Calculated properties

compound, symmetry, system, functional, remark, result
SnZn₆S₇, "R3m, #160", -, PET-OMat-S (machine-learned potential), -, atomic volume 21.7 Å^3/atom
IrBiS, P213, -3.6% uniaxial strain along [001], DFT (r2SCAN), -, strain energy 20.63 meV/atom; tension-positive uniaxial stress -9.400 GPa
Ag₂MnSeO₆, "R3, #146", -, DFT (r2SCAN), -, strong-absorption onset (α = 10 μm⁻¹) 1.970 eV; optical reflectivity at a wavelength of 589 nm 29.09 %; refractive index at 589 nm 3.168; extinction coefficient k at 589 nm 0.704; refractive index at 193 nm 1.718; extinction coefficient k at 193 nm 0.997
Ag₂Li₂MoO₄, "C2/m, #12", -, DFT (r2SCAN), -, atomic volume 12.1 Å^3/atom
IrTl2PO8, Cmmm, -, LAK, -, electronic DOS in a window of about ±0.4 eV centered on the Fermi energy 0.109 states/eV per atom; spin polarisation of the electronic states near the Fermi level 19.64 %; largest local spin magnetic moment μ_spin 1.067 μB
IrCr₂BiO₈, "Cmmm, #65", -, DFT (r2SCAN), doubtful, E_f -1.56 eV per atom
cobalt metaborate, "C2/c, #15", "spiral magnetic structure, 90° turn angle", DFT (PBEsol), -, largest local spin magnetic moment μ_spin 2.526 μB; energy relative to the state initialized with parallel spins 129.5 meV per Co atom
LiLa2CuO2S2, P-4m2, -, SevenNet-l3i5 (machine-learned potential), -, elastic stiffness constant C44 32.08 GPa; ν_H 0.298; isotropic aggregate V_P 4.838 km s⁻¹; polycrystalline transverse sound velocity 2.594 km s⁻¹; elastic Debye temperature θ_D 334.0 K
Fe₂CoNi₄, "Imm2, #44", -, PBEsol+DMFT, -, largest long-lived d-shell local moment in the paramagnetic state 2.174 μB; maximum instantaneous local moment of a d shell 2.553 μB
C₁₉H₁₄F₆N₂, "P1̄, #2", pressurized to 0.5 GPa, r²SCAN+rVV10, doubtful, direction-averaged hole mass m_h (harmonic mean) 4.132 m_e
Ti2CoAu, P4/mmm, -, PBEsol+SOC, -, electronic DOS in a window of about ±0.2 eV centered on the Fermi energy 1.341 states/eV per atom; largest local spin magnetic moment μ_spin 0.708 μB; largest orbital moment magnitude on any atom 0.032 μB
Ta2Sn2S7Se, P3m1, at 0.5 GPa, TM, -, electronic DOS in a window of about ±0.4 eV centered on the Fermi energy 0.307 states/eV per atom